DFT results

Q: What does PET-MAD-S 1.6 (machine-learned potential) give for GePd8Si7 [Pm]?
A: The bulk modulus is 143 GPa.

Task: estimate the GGA-PBE result for AlGaNbSb2Sc [Cm] (remark: doubtful: it includes the strain energy of another functional's geometry).
Answer: ScNbGa2Sb2–ScNbAl2Sb2 mixing energy (Amm2 endmembers as reference) 2.199 meV/atom